Calculated properties

Crystal  Symmetry  Theory  Result
RbSr2Ta3O10  P4/mmm  DFT (r2SCAN)  electrons per atom (filled shells, Rb 4p) 6.0; band centre from the valence band top (filled shells, Rb 4p) -8.64 eV; electrons per atom (filled shells, Ta 5d) 2.4; band centre from the valence band top (filled shells, Ta 5d) -3.43 eV; electrons per atom (filled shells, O 2p) 5.0; band centre from the valence band top (filled shells, O 2p) -2.08 eV
orthorhombic Ge6 V2 W1  C222, no. 21  DFT (r2SCAN)  electrons per atom (filled shells, Ge 4p) 2.7; band centre from the Fermi level (filled shells, Ge 4p) -4.58 eV
monoclinic Pd2 Zn2 Zr1  C2/m, no. 12  DFT (r2SCAN)  electrons per atom (filled shells, Zr 4d) 3.3; band centre from the Fermi level (filled shells, Zr 4d) -2.85 eV; electrons per atom (filled shells, Pd 4d) 9.3; band centre from the Fermi level (filled shells, Pd 4d) -3.73 eV; electrons per atom (filled shells, Zn 3d) 9.9; band centre from the Fermi level (filled shells, Zn 3d) -7.79 eV
KZn4As2P  P4/mmm  DFT (r2SCAN)  electrons per atom (filled shells, As 4p) 4.6; band centre from the valence band top (filled shells, As 4p) -2.46 eV; electrons per atom (filled shells, P 3p) 4.8; band centre from the valence band top (filled shells, P 3p) -3.66 eV
orthorhombic Cl6 Gd4 Si1  Pbam, no. 55  r2SCAN+rVV10  electrons per atom (filled shells, Gd 5d) 1.8; band centre from the Fermi level (filled shells, Gd 5d) -3.42 eV; electrons per atom (filled shells, Gd 4f) 7.1; band centre from the Fermi level (filled shells, Gd 4f) -6.02 eV; electrons per atom (filled shells, Si 3p) 3.1; band centre from the Fermi level (filled shells, Si 3p) -2.04 eV
tetragonal Ca1 Pt4 Sn2  P4_2/mnm, no. 136  DFT (r2SCAN)  electrons per atom (filled shells, Pt 5d) 9.1; band centre from the Fermi level (filled shells, Pt 5d) -3.43 eV; electrons per atom (filled shells, Sn 5s) 1.5; band centre from the Fermi level (filled shells, Sn 5s) -8.48 eV; electrons per atom (filled shells, Sn 5p) 2.9; band centre from the Fermi level (filled shells, Sn 5p) -4.16 eV
C12H11Fe2NO8S2  P-1  r2SCAN+rVV10  electrons per atom (filled shells, N 2p) 3.2; band centre from the valence band top (filled shells, N 2p) -4.48 eV; electrons per atom (filled shells, H 1s) 0.7; band centre from the valence band top (filled shells, H 1s) -5.88 eV; electrons per atom (filled shells, Fe 3d) 6.9; band centre from the valence band top (filled shells, Fe 3d) -2.40 eV
Pd4CuSb  Cmmm  DFT (r2SCAN)  electrons per atom (filled shells, Pd 4d) 9.4; band centre from the Fermi level (filled shells, Pd 4d) -2.91 eV; electrons per atom (filled shells, Cu 3d) 9.8; band centre from the Fermi level (filled shells, Cu 3d) -2.37 eV; electrons per atom (filled shells, Sb 5s) 1.5; band centre from the Fermi level (filled shells, Sb 5s) -10.57 eV